Computed values

We ran DFT-PBEsol on randomly placed Ag atoms on Al sites in NiAl [Pm-3m] (2.8 per 100 lattice sites, or 6% of the Al sites) and found that its root-mean-square displacement of the atoms from their lattice sites is 0.07 Å and its largest principal strain against the perfect crystal at equal volume (in any cell, uncertain by up to 2 points) is 0.3 %.

When a C atom (in a molecule with no bond to the surface; bonded to 3 H and C; one of 6 alike) of intact adsorbed SiH2(NHtBu)2 on hydroxylated α-Al2O3(0001) (15.3 bridging OH/nm²) (adsorption density 0.73 nm⁻²) is calculated with r2SCAN on r2SCAN+rVV10 geometries, the Bader charge of C (ground state) is 0.00 e, the Bader charge of C (with the core hole, counting its charge) is -1.09 e, the adsorbate's gain of Bader electrons with the core hole (which overstates the charge transfer) is 0.07 and the range of the initial-state C 1s shifts over the like atoms (highest less lowest) is 0.21 eV.